Calculated properties

In experiments on GaN (hexagonal), the band gap is 3.4 eV (298 K, direct, approximate). When rock-salt GaN is calculated with HSE06@PBE, the calculated band gap Eg is 1.43 eV.
When hexagonal Na6SbBi (space group P-6m2) (+1% uniaxial strain along [1-100]) is calculated with PBE, the mean transverse normal strain is -0.216 %.
We ran PBEsol on Ga4P3As (space group Cm) (-1.5% uniaxial strain along [010]) and found that its hole effective mass (harmonic mean over directions) is 0.165 m0.
We ran rev-vdW-DF2 on orthorhombic tin tungsten molybdenum selenide Sn2WMoSe8 (space group Imm2) and found that its V/N is 23.0 Å³ per atom.
We ran PBE on RuCoNi2B4 (space group Pm) and found that its ΔHf is -0.29 eV per atom.
When rhombohedral vanadium nickel aluminum oxide VNi2AlO6 (space group R3) is calculated with PBE, the ΔHf is -1.77 eV per atom.
When trigonal ordered GaSe0.25S0.75 (space group P3m1) is calculated with PBE+D3, the electron band mass is 0.18 m0.
We ran r2SCAN on monoclinic SnGe2Si3N8 (space group C2) (-1.6% biaxial strain in the (001) plane) and found that its energy difference ΔE with respect to the unstrained lattice is 8.665 meV atom⁻¹ and its mean in-plane stress σ∥ (positive = tensile) is -7.727 GPa.